At the r2SCAN level, Ge7O16Pb in Immm, orthorhombic shows a net magnetization of 0.0 μB/atom.

At the r2SCAN level, BeCa2N2 in C2/m, monoclinic shows a net magnetization of 0.0 μB/atom.

According to r2SCAN, Fe3GeV2 in P63/mmc, hexagonal has a net magnetization of 0.0 μB/atom.

At the r2SCAN+rVV10 level, Ho4O12Zr3 in P-1, triclinic (remark: 4f moments left out) shows a net magnetization of 0.0 μB/atom.